Calculated properties

Task: estimate the r2SCAN+rVV10 result for Ti₃Ag₂Al (space group P4/mmm, #123).
Answer: net magnetic moment 0.46 μB per atom

Task: estimate the r2SCAN result for a (110)-oriented surface of Hf₅Co₄Zn (space group P4/mmm, #123) (8.9 Å thin film).
Answer: net magnetic moment 0.18 μB per atom

Task: estimate the LDA result for Fe₆AlGaB (space group P-6, #174).
Answer: net magnetic moment 1.33 μB per atom

Task: estimate the r2SCAN result for a (001)-oriented surface of NiCu (space group C2/m, #12) (3.8 Å thin film).
Answer: net magnetic moment 0.30 μB per atom

Q: What does r2SCAN give for a (11-20)-oriented surface of CoNiCu₂ (space group R3m, #160) (3.7 Å thin film)?
A: The net magnetic moment is 0.67 μB per atom.

Task: estimate the r2SCAN+rVV10 result for a (11-20)-oriented surface of TiCoAl₂ (space group R-3m, #166) (4.1 Å thin film).
Answer: net magnetic moment 0.67 μB per atom

Q: What does HSE03 give for Ti₄CrN₄ (space group I4/m, #87)?
A: The net magnetic moment is 0.16 μB per atom.

Task: estimate the r2SCAN result for TiCo₃ (space group I4/mmm, #139) (remark: doubtful).
Answer: net magnetic moment 0.92 μB per atom

Task: estimate the r2SCAN result for a (10-10) film of Ti₆SnSb₂ (ca. 12 Å thick, in the ordered crystal's own setting, outermost Ti sites occupied by Zr) (remark: doubtful: the cells may be in different spin or electronic states, so their differences needn't come from the stated change).
Answer: net magnetic moment 0.24 μB per atom

Task: estimate the r2SCAN result for Ti₃Ag₃Au (space group Cmcm, #63) (remark: doubtful: the cells may be in different spin or electronic states, so their differences needn't come from the stated change).
Answer: net magnetic moment 0.10 μB per atom

Task: estimate the PBEsol result for the (110) surface of EuCrO4 (space group I41/amd) (10.3 Å film).
Answer: net magnetic moment 1.17 μB per atom

Q: What does PBEsol give for the (110) surface of Sr2Ru3O8 (space group C2/m) (16.2 Å film)?
A: The net magnetic moment is 0.09 μB per atom.

Task: estimate the EV93 result for Fe₁₆IrAu (space group C2/m, #12).
Answer: net magnetic moment 2.31 μB per atom

Task: estimate the r2SCAN result for LaNiO₃ (space group C2/c, #15) (remark: doubtful).
Answer: net magnetic moment 0.20 μB per atom

Task: estimate the SOGGA result for RhCo₅Ni (space group Cm, #8).
Answer: net magnetic moment 1.37 μB per atom

Task: estimate the LDA result for a (110)-oriented surface of Fe₂Ir₅Ni₂ (space group C2/m, #12) (10.6 Å thin film) (remark: not the ground state).
Answer: net magnetic moment 0.63 μB per atom

Q: What does vdW-DF2 give for a (100)-oriented surface of MnAuZn₂ (space group I-4m2, #119) (6.0 Å thin film)?
A: The net magnetic moment is 0.99 μB per atom.

Q: What does HISS give for Cr2TaNbC4 (space group R-3m)?
A: The net magnetic moment is 0.68 μB per atom.

Q: What does LDA give for Ta₂WVS₈ (space group Pmm2, #25)?
A: The net magnetic moment is 0.00 μB per atom.

Task: estimate the r2SCAN result for a sheet of WMoVSe₆ (space group Cm, #8) (2 ML).
Answer: net magnetic moment 0.11 μB per atom

Q: What does PBEsol give for SmBiO₂Br₂ (space group P4mm, #99)?
A: The net magnetic moment is 0.83 μB per atom.

Task: estimate the HSE06 result for a (100) film of PdAu₄In (ca. 9 Å thick, in the ordered crystal's own setting, outermost Au sites occupied by Ni).
Answer: net magnetic moment 0.33 μB per atom

Task: estimate the vdW-DF2 result for RuPd₈ (space group I4/mmm, #139).
Answer: net magnetic moment 0.55 μB per atom

Task: estimate the r2SCAN result for a (10-10)-oriented surface of Fe₄Co (space group P-3m1, #164) (4.2 Å thin film).
Answer: net magnetic moment 2.74 μB per atom

Task: estimate the BEEF-vdW result for a (0001)-oriented surface of FeCo₄ (space group R-3m, #166) (4.0 Å thin film).
Answer: net magnetic moment 1.99 μB per atom

Q: What does r2SCAN give for a (110)-oriented surface of L10 FeNi (10.5 Å thin film)?
A: The net magnetic moment is 1.80 μB per atom.

Q: What does HSE06 give for the (001) surface of CuCo2As2O8 (space group P-1) (18.7 Å film)?
A: The net magnetic moment is 0.54 μB per atom.

Q: What does PBEsol give for the (10-10) surface of CePd2In (space group P63/mmc) (4.0 Å film)?
A: The net magnetic moment is 0.27 μB per atom.

Task: estimate the r2SCAN result for Sc3CoCu2 (space group P4/mmm).
Answer: net magnetic moment 0.08 μB per atom

Task: estimate the PBEsol result for a (100) film of CuNiO₂ (with a thickness of about 7 Å, orientation given in the ordered crystal's own axes).
Answer: net magnetic moment 0.26 μB per atom

Task: estimate the LDA result for a (110) film of TiFe2Rh (about 8 Å thick, with Mn for the outermost Fe).
Answer: net magnetic moment 1.24 μB per atom

Task: estimate the PBEsol+SOC result for a sheet of Cr₂PdTe₆ (space group P-31m, #162) (1-layer).
Answer: net magnetic moment 0.57 μB per atom